Simulation summary

Mg2SrO3 (No. 71); r²SCAN+rVV10; formation energy -2.96 eV/atom